1. triclinic In2GaAlSb3As [P1], biaxial ε_∥ = -1%, (001) plane: r2SCAN computed bandgap 0.6 eV
2. HfTa2Ge2Si4 [C222]: PBEsol computed bandgap 0.0 eV
3. rhombohedral InGa3Sb4 [R3m]: HSE06 computed bandgap 0.4 eV [experiment: Ga0.75In0.25Sb (alloy, F-43m): band gap 0.5 eV (polycrystal, 300 K, electrical and optical)]
4. Li2CrOF5 [Cm]: revPBE0 computed bandgap 5.1 eV
5. tetragonal SrRhGa [P4/nmm], +1.5% biaxial strain in (001), no Poisson relaxation: HISS computed bandgap 0.0 eV
6. tetragonal MgHfN2 [I4_1/amd]: HSE12 computed bandgap 2.1 eV
7. trigonal TaPd2P2 [P-3m1]: M11-L computed bandgap 0.0 eV
8. trigonal In2NP [P3m1], pressurized to 1.5 GPa: PBE0 computed bandgap 0.4 eV
9. hexagonal MoPtS2Se2 [P-6m2]: PBEsol computed bandgap 0.0 eV
10. tetragonal In2GaN3 [I-4m2]: r2SCAN computed bandgap 0.3 eV
11. cubic BaLa2O4 [Fd-3m]: r²SCAN50 computed bandgap 7.8 eV
12. CaMg2Se2S [Imm2]: HSE06 computed bandgap 3.4 eV
13. monoclinic CdHgZn2Se4 [Cm]: DD-RSH-CAM computed bandgap 1.7 eV
14. orthorhombic BaSr2S3 [Immm]: HSE06 computed bandgap 2.7 eV
15. tetragonal IrNiGe4 [P4/mmm]: HSE06 computed bandgap 0.0 eV
16. orthorhombic TaNbBi2 [Pmm2], biaxial ε_∥ = -1%, (010) plane: HISS computed bandgap 0.0 eV
17. tetragonal HfPt2Au [I4/mmm], biaxial ε_∥ = +1%, (001) plane: HISS+SOC computed bandgap 0.0 eV
18. CaZrF6 [Cmme]: DD-RSH-CAM computed bandgap 12.6 eV
19. ZrIrPtAu [Pmmm]: HSE06 computed bandgap 0.0 eV
20. trigonal W4Ti2C3Si3 [P3m1]: HSE06 computed bandgap 0.0 eV
21. cubic Ge3As4 [P-43m]: rev-vdW-DF2 (remark: doubtful: the gap is so narrow that the bands may be crossed or inverted) computed bandgap 0.1 eV
22. HgCd2Se3 [Cc]: DD-r²SCANH computed bandgap 1.0 eV
23. gamma''-NbNi3: HISS computed bandgap 0.0 eV
24. tetragonal HfZrSi2O8 [I-4], biaxial ε_∥ = +2.4%, (001) plane: HSE06 computed bandgap 5.9 eV